Computed values

[r2SCAN, from the optical spectrum] Heusler MnRh2Sn: Drude plasma frequency = 4.86 eV